Formula & Space group & Method & Result \\
\hline
La12GeSi6 & Im-3 & r2SCAN & plasma frequency 0.99 eV; rms Fermi velocity 1.38 ×10⁵ m/s; resistivity times mean free path 80.6 ×10⁻¹⁶ Ω m² \\
Nb4Mn2Si5 & Ibam & r2SCAN & plasma frequency 1.99 eV; rms Fermi velocity 2.36 ×10⁵ m/s; resistivity times mean free path 31.9 ×10⁻¹⁶ Ω m²; lowest plasma frequency 1.21 eV; highest plasma frequency 2.37 eV; resistivity times mean free path along best axis 23.9 ×10⁻¹⁶ Ω m² \\
Sr2PtGa10 & I4/mmm & r2SCAN & plasma frequency 4.49 eV; rms Fermi velocity 7.35 ×10⁵ m/s; resistivity times mean free path 19.1 ×10⁻¹⁶ Ω m²; lowest plasma frequency 3.00 eV; highest plasma frequency 5.07 eV; resistivity times mean free path along best axis 15.3 ×10⁻¹⁶ Ω m² \\
Ba3MgIn2 & P4/mmm & r2SCAN & plasma frequency 3.40 eV; rms Fermi velocity 4.72 ×10⁵ m/s; resistivity times mean free path 21.4 ×10⁻¹⁶ Ω m²; lowest plasma frequency 2.83 eV; highest plasma frequency 3.65 eV; resistivity times mean free path along best axis 18.7 ×10⁻¹⁶ Ω m² \\
Sr8IrAg2 & C2/m & r2SCAN+rVV10 & plasma frequency 1.73 eV; rms Fermi velocity 3.04 ×10⁵ m/s; resistivity times mean free path 54.4 ×10⁻¹⁶ Ω m²; lowest plasma frequency 1.62 eV; highest plasma frequency 1.81 eV; resistivity times mean free path along best axis 50.2 ×10⁻¹⁶ Ω m² \\
NbNi3Si2 & C2/m & r2SCAN & plasma frequency 1.90 eV; rms Fermi velocity 1.57 ×10⁵ m/s; resistivity times mean free path 23.5 ×10⁻¹⁶ Ω m²; lowest plasma frequency 1.62 eV; highest plasma frequency 2.08 eV; resistivity times mean free path along best axis 19.4 ×10⁻¹⁶ Ω m² \\
Y2PtAuGa4 & Amm2 & r2SCAN & plasma frequency 3.52 eV; rms Fermi velocity 6.09 ×10⁵ m/s; resistivity times mean free path 26.0 ×10⁻¹⁶ Ω m²; lowest plasma frequency 2.76 eV; highest plasma frequency 4.06 eV; resistivity times mean free path along best axis 18.9 ×10⁻¹⁶ Ω m² \\
Hf4Mn & I4/m & r2SCAN & plasma frequency 3.26 eV; rms Fermi velocity 3.13 ×10⁵ m/s; resistivity times mean free path 15.6 ×10⁻¹⁶ Ω m²; lowest plasma frequency 2.75 eV; highest plasma frequency 4.10 eV; resistivity times mean free path along best axis 10.3 ×10⁻¹⁶ Ω m² \\
Sr6GaSi2 & Immm & r2SCAN & plasma frequency 1.90 eV; rms Fermi velocity 2.73 ×10⁵ m/s; resistivity times mean free path 51.8 ×10⁻¹⁶ Ω m²; lowest plasma frequency 0.79 eV; highest plasma frequency 2.62 eV; resistivity times mean free path along best axis 37.0 ×10⁻¹⁶ Ω m² \\
Ti3Mn2Fe & P4/mmm & r2SCAN & plasma frequency 4.50 eV; rms Fermi velocity 3.89 ×10⁵ m/s; resistivity times mean free path 10.0 ×10⁻¹⁶ Ω m²; lowest plasma frequency 4.07 eV; highest plasma frequency 4.71 eV; resistivity times mean free path along best axis 8.83 ×10⁻¹⁶ Ω m² \\
Sc2MgTi & P4/mmm & r2SCAN & plasma frequency 1.90 eV; rms Fermi velocity 3.14 ×10⁵ m/s; resistivity times mean free path 45.6 ×10⁻¹⁶ Ω m²; lowest plasma frequency 1.52 eV; highest plasma frequency 2.07 eV; resistivity times mean free path along best axis 40.5 ×10⁻¹⁶ Ω m² \\
BiIn4Te3 & I4/mmm & r2SCAN+rVV10 & plasma frequency 6.06 eV; rms Fermi velocity 11.5 ×10⁵ m/s; resistivity times mean free path 15.5 ×10⁻¹⁶ Ω m²; lowest plasma frequency 5.79 eV; highest plasma frequency 6.20 eV; resistivity times mean free path along best axis 14.6 ×10⁻¹⁶ Ω m² \\
Mg4IrPd3 & P4/mmm & r2SCAN & plasma frequency 5.66 eV; rms Fermi velocity 8.59 ×10⁵ m/s; resistivity times mean free path 14.7 ×10⁻¹⁶ Ω m²; lowest plasma frequency 5.13 eV; highest plasma frequency 5.91 eV; resistivity times mean free path along best axis 13.4 ×10⁻¹⁶ Ω m² \\
La2MgNi4Sn3 & P-4m2 & r2SCAN & plasma frequency 3.52 eV; rms Fermi velocity 3.97 ×10⁵ m/s; resistivity times mean free path 16.8 ×10⁻¹⁶ Ω m²; lowest plasma frequency 2.72 eV; highest plasma frequency 3.85 eV; resistivity times mean free path along best axis 13.8 ×10⁻¹⁶ Ω m² \\
Tl3Ce2CrSe6 & C2/m & r2SCAN+rVV10 & plasma frequency 0.78 eV; rms Fermi velocity 1.14 ×10⁵ m/s; resistivity times mean free path 156 ×10⁻¹⁶ Ω m²; lowest plasma frequency 0.26 eV; highest plasma frequency 1.29 eV; resistivity times mean free path along best axis 64.6 ×10⁻¹⁶ Ω m² \\
Pd6CuZn2 & P42/mnm & r2SCAN & plasma frequency 4.19 eV; rms Fermi velocity 7.15 ×10⁵ m/s; resistivity times mean free path 20.5 ×10⁻¹⁶ Ω m²; lowest plasma frequency 2.96 eV; highest plasma frequency 4.69 eV; resistivity times mean free path along best axis 16.5 ×10⁻¹⁶ Ω m² \\
TiMo2 & Fmmm & r2SCAN & plasma frequency 6.96 eV; rms Fermi velocity 5.55 ×10⁵ m/s; resistivity times mean free path 6.15 ×10⁻¹⁶ Ω m²; lowest plasma frequency 6.24 eV; highest plasma frequency 7.56 eV; resistivity times mean free path along best axis 4.93 ×10⁻¹⁶ Ω m² \\
Sc3Ni8Cu & R3m & r2SCAN & plasma frequency 3.35 eV; rms Fermi velocity 2.76 ×10⁵ m/s; resistivity times mean free path 12.6 ×10⁻¹⁶ Ω m²; lowest plasma frequency 3.27 eV; highest plasma frequency 3.38 eV; resistivity times mean free path along best axis 12.4 ×10⁻¹⁶ Ω m² \\
VCrB3 & Cmcm & r2SCAN & plasma frequency 2.83 eV; rms Fermi velocity 2.48 ×10⁵ m/s; resistivity times mean free path 16.6 ×10⁻¹⁶ Ω m²; lowest plasma frequency 2.55 eV; highest plasma frequency 3.24 eV; resistivity times mean free path along best axis 13.2 ×10⁻¹⁶ Ω m² \\
Ca3La2Pd2 & C2/m & r2SCAN & plasma frequency 2.55 eV; rms Fermi velocity 2.78 ×10⁵ m/s; resistivity times mean free path 22.8 ×10⁻¹⁶ Ω m²; lowest plasma frequency 2.36 eV; highest plasma frequency 2.71 eV; resistivity times mean free path along best axis 21.1 ×10⁻¹⁶ Ω m² \\
Sr2C2At & C2/c & r2SCAN+rVV10 & plasma frequency 2.21 eV; rms Fermi velocity 3.08 ×10⁵ m/s; resistivity times mean free path 33.4 ×10⁻¹⁶ Ω m²; lowest plasma frequency 1.44 eV; highest plasma frequency 2.61 eV; resistivity times mean free path along best axis 25.9 ×10⁻¹⁶ Ω m² \\
ZrMn3 & R-3m & r2SCAN & plasma frequency 1.27 eV; rms Fermi velocity 1.21 ×10⁵ m/s; resistivity times mean free path 39.4 ×10⁻¹⁶ Ω m²; lowest plasma frequency 1.20 eV; highest plasma frequency 1.39 eV; resistivity times mean free path along best axis 33.2 ×10⁻¹⁶ Ω m² \\
Ti5WC6 & C2/m & r2SCAN & plasma frequency 4.78 eV; rms Fermi velocity 5.55 ×10⁵ m/s; resistivity times mean free path 12.5 ×10⁻¹⁶ Ω m²; lowest plasma frequency 4.48 eV; highest plasma frequency 5.08 eV; resistivity times mean free path along best axis 11.2 ×10⁻¹⁶ Ω m² \\
Hf6RhAl2 & P-62m & r2SCAN & plasma frequency 3.72 eV; rms Fermi velocity 3.52 ×10⁵ m/s; resistivity times mean free path 13.8 ×10⁻¹⁶ Ω m²; lowest plasma frequency 2.19 eV; highest plasma frequency 5.64 eV; resistivity times mean free path along best axis 6.84 ×10⁻¹⁶ Ω m² \\